compound	case	method	remark	result
an intermediate of the gas-phase ligand exchange Co(acac)2 + BCl3 → Co(acac)Cl + BCl2OC(CH3)(CHC(CH3)(O))	quartet, with both the old and the new bonds; acac: acetylacetonate	ωB97X-D3(BJ)	-	length of the Co–O bond that is cleaved in the reaction 2.01 Å; Mayer bond index of the Co-O bond that the reaction cleaves 0.55; length of the B–Cl bond that is cleaved in the reaction 1.92 Å; Mayer bond index of the B-Cl bond that the reaction cleaves 0.91; r(Co–Cl) for the bond made in the reaction 2.40 Å; Co-Cl Mayer bond order (bond formed by the reaction) 0.47
amorphous Ga-Zn oxide (Ga:Zn = 1:1)	O atom (bonded to 2 Ga and 1 Zn; 2.75 Å from the defect) at interstitial H (charge +1; as a hydroxyl; nearest metals Zn at 2.3 Å, Ga at 2.6 Å, Ga at 2.6 Å, Zn at 2.6 Å and Zn at 2.7 Å)	HSE06 on r2SCAN geometries	such values missed their lab check; a learned potential made the glass	nuclear quadrupole coupling constant C_Q of ¹⁷O 3.99 MHz